DFT results

r2SCAN run on Σ11 (113)[1-10] symmetric tilt grain boundary in CsCl-type RuAl finished: shortest Al-Al distance = 2.78 Å, shortest Al-Ru distance = 2.41 Å, shortest Ru-Ru distance = 2.49 Å
r2SCAN run on Σ11 (332)[1-10] symmetric tilt grain boundary in CsCl-type IrAl finished: shortest Al-Al distance = 2.93 Å, shortest Al-Ir distance = 2.48 Å, shortest Ir-Ir distance = 2.74 Å
r2SCAN run on Σ59 (553)[1-10] symmetric tilt grain boundary in CsCl-type NiAl finished: shortest Al-Al distance = 2.70 Å, shortest Al-Ni distance = 2.27 Å, shortest Ni-Ni distance = 2.42 Å
r2SCAN run on Σ93 (825)[11-2] symmetric tilt grain boundary in fcc Al finished: shortest Al-Al distance = 2.56 Å